First-principles data

the reaction CH3CH2CHCH2* → CH3CHCHCH2* + H* on Ru(0001) by harmonic transition-state theory on RPBE//rev-vdW-DF2 => log10 of the forward rate constant in s⁻¹ (200 °C) 9.1, log10 of the forward rate constant in s⁻¹ (300 °C) 9.9, log10 of the forward rate constant in s⁻¹ (400 °C) 10.4, log10 of the backward rate constant in s⁻¹ (300 °C, per site at unit coverages) 7.0, log10 of the reaction probability per collision from the gas (300 °C) -5.3
splitting of chemisorbed SiF3I into adsorbed SiF3 and an iodine adatom on Si-terminated MoSi2(112) with the tetragonal structure by harmonic transition-state theory on optB88-vdW//rev-vdW-DF2 (remark: the same calculation in rev-vdW-DF2 missed its lab check on barriers) => log10 of the forward rate constant in s⁻¹ (200 °C) 9.1, log10 of the forward rate constant in s⁻¹ (300 °C) 9.7, log10 of the forward rate constant in s⁻¹ (400 °C) 10.1, log10 of the backward rate constant in s⁻¹ (300 °C, per site at unit coverages) -2.7, log10 of the reaction probability per collision from the gas (300 °C) -2.8
the reaction MoF5* + AlH3* → AlH3F* + MoF4* on Mo(110) by harmonic transition-state theory on rev-vdW-DF2 (remark: this method missed its lab check on barriers; a reactant or product has no intact minimum; further bonds break past the saddle) => log10 of the forward rate constant in s⁻¹ (200 °C, per site at unit coverages) 4.8, log10 of the forward rate constant in s⁻¹ (300 °C, per site at unit coverages) 6.2, log10 of the forward rate constant in s⁻¹ (400 °C, per site at unit coverages) 7.2
surface reaction cyclo[CCCH2CH2CCCH2CH](a) → CCH2CH2CCCH2CHC(a) on the Ir(111) facet by harmonic transition-state theory on r2SCAN+rVV10//rev-vdW-DF2 (remark: the same calculation in rev-vdW-DF2 missed its lab check on barriers) => log10 of the forward rate constant in s⁻¹ (200 °C) 2.9, log10 of the forward rate constant in s⁻¹ (300 °C) 4.7, log10 of the forward rate constant in s⁻¹ (400 °C) 6.0, log10 of the backward rate constant in s⁻¹ (300 °C) -3.9
H-transfer step from adsorbed CH3CH2CH2CH to the Rh(111) surface, CH3CH2CH2CH* → CH3CH2CH2C* + H* by harmonic transition-state theory on RPBE//rev-vdW-DF2 => log10 of the forward rate constant in s⁻¹ (200 °C) 13.0, log10 of the forward rate constant in s⁻¹ (300 °C) 13.1, log10 of the forward rate constant in s⁻¹ (400 °C) 13.1, log10 of the backward rate constant in s⁻¹ (300 °C, per site at unit coverages) 6.7
N(CH3)2 loss from AlH2(N(CH3)2)* to give AlH2* + N(CH3)2* on tungsten (110) by harmonic transition-state theory on r2SCAN+rVV10//rev-vdW-DF2 (remark: the same calculation in rev-vdW-DF2 missed its lab check on barriers) => log10 of the forward rate constant in s⁻¹ (200 °C) 7.7, log10 of the forward rate constant in s⁻¹ (300 °C) 8.7, log10 of the forward rate constant in s⁻¹ (400 °C) 9.5, log10 of the backward rate constant in s⁻¹ (300 °C, per site at unit coverages) 7.6, log10 of the reaction probability per collision from the gas (300 °C) 0.0
the reaction cyclo[C(CHCH2)CCHCHCH]* → cyclo[C(CH)CCHCHCH]* + CH2* on Si-terminated IrSi(011) (axes b < a < c) by harmonic transition-state theory on rev-vdW-DF2 (remark: this method missed its lab check on barriers) => log10 of the forward rate constant in s⁻¹ (200 °C) -0.8, log10 of the forward rate constant in s⁻¹ (300 °C) 1.8, log10 of the forward rate constant in s⁻¹ (400 °C) 3.6, log10 of the backward rate constant in s⁻¹ (300 °C, per site at unit coverages) 4.7
the reaction Ta(N(CH3)2)2(NH)* → Ta(HN(CH3)2)(N(CH3)2)N* on N-terminated ε-TaN(10-11) by harmonic transition-state theory on RPBE//rev-vdW-DF2 => log10 of the forward rate constant in s⁻¹ (200 °C) -2.4, log10 of the forward rate constant in s⁻¹ (300 °C) 0.3, log10 of the forward rate constant in s⁻¹ (400 °C) 2.2, log10 of the backward rate constant in s⁻¹ (300 °C) 7.1
RhCl2(a) → RhCl(a) + Cl(a) on RhAl(110)-Al/Rh by harmonic transition-state theory on rev-vdW-DF2 (remark: this method missed its lab check on barriers) => log10 of the forward rate constant in s⁻¹ (200 °C) 9.3, log10 of the forward rate constant in s⁻¹ (300 °C) 10.0, log10 of the forward rate constant in s⁻¹ (400 °C) 10.4, log10 of the backward rate constant in s⁻¹ (300 °C, per site at unit coverages) 11.5
Langmuir–Hinshelwood step RhCl3* + H* → RhCl2* + HCl* on the Si termination of RhSi(011) (structure type MnP, lattice constants b < a < c) by harmonic transition-state theory on rev-vdW-DF2 (remark: this method missed its lab check on barriers; the saddle is only one stage's, and another may be higher; DFT didn't follow the whole path) => log10 of the forward rate constant in s⁻¹ (200 °C, per site at unit coverages) 5.6, log10 of the forward rate constant in s⁻¹ (300 °C, per site at unit coverages) 7.0, log10 of the forward rate constant in s⁻¹ (400 °C, per site at unit coverages) 8.0, log10 of the backward rate constant in s⁻¹ (300 °C, per site at unit coverages) 9.4
SiHI* → SiH* + I* on Ru/Si-terminated RuSi(110) with the CsCl structure by harmonic transition-state theory on r2SCAN+rVV10//rev-vdW-DF2 (remark: the same calculation in rev-vdW-DF2 missed its lab check on barriers; the saddle is mainly another motion than the bond's breaking) => log10 of the forward rate constant in s⁻¹ (200 °C) 11.9, log10 of the forward rate constant in s⁻¹ (300 °C) 12.0, log10 of the forward rate constant in s⁻¹ (400 °C) 12.0, log10 of the backward rate constant in s⁻¹ (300 °C, per site at unit coverages) 9.0
AlClI* ⟶ AlCl* + I* at the Al-terminated (110) facet of γ-phase TiAl by harmonic transition-state theory on rev-vdW-DF2 (remark: this method missed its lab check on barriers) => log10 of the forward rate constant in s⁻¹ (200 °C) 10.4, log10 of the forward rate constant in s⁻¹ (300 °C) 10.8, log10 of the forward rate constant in s⁻¹ (400 °C) 11.0, log10 of the backward rate constant in s⁻¹ (300 °C, per site at unit coverages) 11.7